Computed values

With PBE, we obtain for WTaAl<sub>10</sub> (space group P312, No. 149) (remark: doubtful) a density of states within about 0.4 eV of the Fermi level of 0.279 states/eV per atom. Calculations on CdZnSe<sub>2</sub> (space group P3m1, No. 156) (-3% axial strain in the [1-100] direction) with PBEsol yield a mean transverse strain of 0.992 %. With PBE+D3(BJ), we obtain for rhombohedral tungsten disulfide a theoretical band gap of 0.9 eV. In the lab, it shows an optical gap of 2.07 eV (3R). With GFN1-xTB (tight binding), we obtain for GeSi<sub>5</sub>N<sub>8</sub> (space group Pm, No. 6) ((001)-plane biaxial strain: -1%) an energy relative to the unstrained cell of 2.320 meV/atom and a mean in-plane stress, positive in tension of -3.256 GPa.